Q: What does r2SCAN+rVV10 give for the (110) surface plane of YTi2Co3 (space group P4/mmm) (4.2 Å thick)?
A: The E_vac − EF is 3.60 eV.

Q: What does HSE give for a fluorine substitutional on oxygen (F_O) (2-fold site) in CaGa2As2O7 (space group R32) (site fraction 1/21)?
A: The lattice parameter along the a axis is 5.189 Å, the cell length c is 24.13 Å, the average bond length at the dopant site (2 nearest neighbors) is 1.962 Å and the relative change in mean atomic volume is 1.768 %.

Q: What does r²SCAN give for a nanosheet of BiTeSe4 (space group P2/m) (thickness of 2 layers)?
A: The E_vac − EF is 5.83 eV.

Q: What does GGA-PBEsol give for the (101) surface of W4Rh5Zn (space group P4/mmm) (8.2 Å film)?
A: The computed E_gap is 0.00 eV.